Simulation summary

According to r²SCAN ΔSCF on r²SCAN+rVV10 geometries, an I atom (bonded to Si, and to Zr of the surface) of intact adsorbed SiH2I2 on pristine monoclinic ZrO2(-111) (coverage 0.75 per nm²) (remark: its lab check passed, but had no case like this; partly dissociated, with a bond stretched by over 18%; at best metastable, as a reacted form is lower) has a core-level I 3d5/2 binding energy (from the vacuum level of the adsorbate-free surface, calibrated to one measured line) of 625.04 eV.
At the PBEsol ΔSCF on r²SCAN+rVV10 geometries level, an I atom (bonded to Si) of intact adsorbed SiH2I2 on amorphous Al2O3 with 7.2 F atoms/nm² (coverage 0.90 per nm²) (remark: its lab check passed, but had no case like this; one small patch, and a learned potential made the glass; the surface is metastable, as it has a lower form) shows a core-level I 3d5/2 binding energy (from the vacuum level of the adsorbate-free surface, calibrated to one measured line) of 626.69 eV.
According to PBEsol ΔSCF on r²SCAN+rVV10 geometries, an I atom (in a molecule with no bond to the surface; bonded to Si; one of 4 alike) of intact adsorbed SiI4 on am-SiO2 with a surface OH concentration of 4.1 per nm² (coverage 0.69 per nm²) (remark: its lab check passed, but had no case like this; one small patch, and a learned potential made the glass; the surface is metastable, as it has a lower form) has a core-level I 3d5/2 binding energy (from the vacuum level of the adsorbate-free surface, calibrated to one measured line) of 625.81 eV.